DFT results

PtAu2Zn (Cmm2) / DFT-HSE06 / average volume per atom: 16.0 Å3/atom
monoclinic Ba2LaZrO6 (C2/m), pressurized to 12 GPa / optB88-vdW / average DOS within approximately ±0.2 eV of the Fermi level: 0.791 states/eV per atom
cubic magnesium silicofluoride (Fm-3m) / DFT (LDA) / VRH Poisson's ratio: 0.276 / longitudinal wave velocity of the polycrystalline aggregate: 7.657 km s⁻¹ / transverse acoustic velocity vT in polycrystalline form: 4.259 km s⁻¹ / Debye characteristic temperature from elastic data: 617.4 K
trigonal WPt2S2Se4 (P3m1) / r2SCAN+rVV10 (remark: without LO-TO splitting) / highest-frequency Γ mode without LO–TO splitting: 330 cm^-1